Simulation summary

PBEsol ΔSCF on HSE06 geometries predicts that a Si atom (bonded to 3 O at 1.61 to 1.63 Å and 1 Si at 2.33 Å; 3.1 Å from the defect's centre; 0.6 Å into the amorphous SiO2 from the interface) at a Si dangling bond (backed by three O) (charge 0; spin moment 1 μB; 2.6 Å into the amorphous SiO2 from the interface) in a stack of SiO2 on Si(001) (model 2) (remark: atoms' shifts narrowly missed their lab check; one small model of the interface; the mean of any spin-split line; the frozen core made Si's shifts 12% too large in test molecules; includes this model's interface dipole) has a core-level Si 2p binding-energy shift (relative to the mean line inside the Si without the defect) of 2.27 eV.

r2SCAN ΔSCF on HSE06 geometries predicts that a Si atom (bonded to 3 O at 1.61 to 1.65 Å and 1 C at 1.91 Å; 0.7 Å into the amorphous SiO2 from the interface) in a stack of nitrided SiO₂ film on a 4H-SiC(112̄0) substrate (remark: atoms' shifts narrowly missed their lab check; one small model of the interface; the frozen core made Si's shifts 12% too large in test molecules; includes this model's interface dipole) has a core-level Si 2p binding-energy shift (relative to the mean line inside the 4H-SiC) of 1.99 eV.

PBEsol ΔSCF on r2SCAN geometries gives a substitutional Os dopant (Os_Si) in c-elemental silicon (charge 0, atom: Si with 1 Os at 2.32 Å and 3 Si at 2.37 Å, 2.3 Å from the defect) (remark: such values missed their lab check; one k-point can split like atoms by about 0.3 eV; the frozen core may make Si's shifts 10 to 20% too large) a core-level Si 2p binding-energy shift (relative to the perfect crystal) of -0.19 eV.